{"formula": "InGaZnO4 with an amorphous structure", "case": "Zn atom (bonded to 3 O; to 4 O without the defect; 1.85 Å from the defect) at an O vacancy (charge 0; the missing O was bonded to 1 In and 2 Zn; nearest metals Zn at 1.9 Å, In at 1.9 Å, Zn at 2.3 Å, Ga at 2.8 Å and Ga at 3.0 Å)", "xc": "LAK on r2SCAN geometries", "remark": "such values missed their lab check; a learned potential made the glass", "quadrupole coupling C_Q of ⁶⁷Zn [MHz]": 21.9}